the gas-phase dissociative electron attachment e⁻ + WF5(OH) → WF5⁻ + OH by PBE0-D3(BJ)//ωB97X-D3(BJ) (remark: not checked against measurements) => thermochemical threshold at 0 K 1.81 eV
α-cristobalite SiO2(101) with 4.9 Si-H per nm², surface Si atom (bonded to H and 3 O; 0.5 Å below the surface's top heavy atom; one of 4 alike) by r2SCAN on r2SCAN+rVV10 geometries => atoms-in-molecules (AIM) charge on Si in the ground state 3.10 e, Bader atomic charge q(Si) in the core-hole final state, hole charge counted 3.05 e
otherwise H-saturated Si(001)(2×1) containing rebonded SB steps, reaction NH3(g) → NH2* + H* (dissociative adsorption) at two neighbouring rebonded atoms at a step's foot (bare Si and bare Si), surface cell area 4.73 nm² by r2SCAN+rVV10 => new N-Si bond length in the product 1.73 angstrom, new H-Si bond length in the product 1.49 angstrom
monoclinic P21/c phase of Hf0.75Zr0.25O2 with 1.56% uncompensated vacancies on the O sublattice, cell and ions relaxed to zero stress, single Hf24Zr8O63 SQS cell by r2SCAN+rVV10 (remark: not checked against measurements) => smallest pseudocubic lattice constant 5.097 angstrom, intermediate-length cell edge in the pseudocubic setting 5.199 angstrom, max(apc, bpc, cpc) 5.255 angstrom
gas-phase reaction Ge(allyl)2 → Ge(allyl) + allyl by a collision-limit estimate on ωB97M-V//PBE0-D3(BJ) (remark: not checked against measurements) => log10(k∞,max/s⁻¹) at 200 °C -3.1, log10(k∞,max/s⁻¹) at 300 °C 0.8, log10(k∞,max/s⁻¹) at 400 °C 3.5
YAG (Y3Al5O12), In_Y defect by DD-RSH-CAM (remark: this charge state isn't settled) => d_min(In–O), q = +2 2.16 angstrom, displacement of In from the lattice site in charge state +2 0.34 angstrom, d_min(In–O), q = +1 2.16 angstrom, displacement of In from the lattice site in charge state +1 0.32 angstrom, d_min(In–O), q = 0 2.22 angstrom, displacement of In from the lattice site in charge state 0 0.00 angstrom
gas-phase reaction YCp2(NEtMe) → YCp2 + NEtMe by CCSD(T)//PBE0-D3(BJ) (remark: not checked against measurements; the program warned about an electronic state) => BDE_298 360.5 kJ mol⁻¹
an isolated pair of neutral H and Zn atoms, lowest electronic state found, the interaction energy over the bare nuclei's repulsion by scalar-relativistic r2SCAN (remark: not checked against measurements) => screening function Φ(R = 0.05 Å) 0.685, screening function Φ(R = 0.07 Å) 0.604, screening function Φ(R = 0.1 Å) 0.508, screening function Φ(R = 0.125 Å) 0.446, screening function Φ(R = 0.15 Å) 0.393, screening function Φ(R = 0.2 Å) 0.306
diamond-cubic Ge, Au_i defect, net charge +1 e by HSE06 (remark: rough, as an atom is too loosely held to be harmonic) => on-site spring constant k_min of gold in the most compliant direction 1.1 eV/Å², on-site force constant of Au along the intermediate principal axis 9.2 eV/Å², maximum principal value of the onsite force-constant tensor Φii of the gold atom 9.2 eV/Å²
reaction [Cu(C3H4N2)(H2O)2]⁺ ⇌ [Cu(C3H4N2)(OH)] + H2O + H⁺ in aqueous solution, ligand, in any protonation state: imidazole by ωB97M-V/SMD//B3LYP-D4 with 12 explicit outer waters (remark: this method missed its lab check; the method's mean absolute error on like measurements is 1.6 log units; a structure keeps a stray imaginary mode) => pK_a at 25 °C 9.0, ΔrG⦵(25 °C) 51.6 kJ mol⁻¹
an O vacancy near the interface of amorphous HfO2 on amorphous InGaZn4O7, 2.9 Å into the amorphous InGaZn4O7 from interface 2, total charge 0, reaction: the O vacancy + H2 → 2 H on its cations by r2SCAN+rVV10 (remark: one path at one site in one model; the reactants have a lower arrangement; not checked against measurements) => energy of the initial state with respect to the neutral site plus free H2 0.48 eV
freestanding HfO2 membrane with (011) faces and 4 cation layers, derived from the polar oIII polymorph (Pca2_1), polar c axis, F⁻ adsorption on the positive face and F-for-O substitution on the negative face, 1 of each per 37 Å² surface cell by r2SCAN+rVV10 (remark: not checked against measurements) => tensile surface stress along the 5.22 Å in-plane lattice vector (compression negative) -0.78 N/m, τ⊥ (surface stress normal to the 5.22 Å cell edge, tension positive) 3.71 N/m, magnitude of the surface shear stress along the 5.22 Å cell edge 0.05 N/m
gas-phase reaction MoO2Cl2 + NH3 → MoO2Cl(NH2) + HCl by transition-state theory on CCSD(T)//PBE0-D3(BJ) (remark: not checked against measurements; the barrier from the reactants' complex may be much higher) => log10 of the rate per molecule in s⁻¹ at a co-reactant partial pressure of 100 Pa and 200 °C -5.1, log10 of the rate per molecule in s⁻¹ at a co-reactant partial pressure of 100 Pa and 300 °C -3.7, log10 of the rate per molecule in s⁻¹ at a co-reactant partial pressure of 100 Pa and 400 °C -2.7
gas-phase reaction Hf(tBu)(NMe2)3 → HfH(NMe2)3 + Me2C=CH2 by CCSD(T)//PBE0-D3(BJ) (remark: not checked against measurements) => ΔH_rxn at 298 K 88.3 kJ mol⁻¹
amorphous In-Ga-Zn oxide (In:Ga:Zn = 4:2:3), O atom (bonded to 3 In at 2.03 to 2.08 Å), defect-free, quenched sample 1 by r2SCAN with semicore states (remark: such values missed their lab check; a learned potential made the glass) => nuclear quadrupole coupling constant C_Q of ¹⁷O 4.36 MHz
monoclinic ZrO2 (P21/c), interstitial C, charge +4 by r2SCAN (remark: such values missed their lab check) => initial-state O 1s core-level binding energy shift relative to the pristine crystal, averaged over 2 atoms at 1.3 Å from the defect center (lower value of 2 inequivalent site types at that distance) 3.52 eV, O 1s BE shift vs. defect-free bulk in the initial-state approximation (single atom 1.3 Å from the defect centre, higher-valued of 2 environments at this distance) 3.56 eV, initial-state shift in O 1s core-electron binding energy (ΔCEBE) from its perfect-crystal value, for a single atom 2.6 Å from the defect center 0.75 eV, initial-state O 1s core-level shift (CLS, binding-energy scale) from the perfect lattice for one atom in the shell 2.9 Å from the defect center, ranked 3rd of the shell's 3 site classes by decreasing value 0.46 eV, initial-state O 1s core-level binding energy shift relative to the pristine crystal for an atom 2.9 Å from the defect center (2nd highest value among 3 inequivalent site types at that distance) 0.70 eV, O 1s binding energy shift from the defect-free crystal in the initial-state approximation, for one atom 2.9 Å from the defect centre (highest value of 3 site types at this distance) 0.76 eV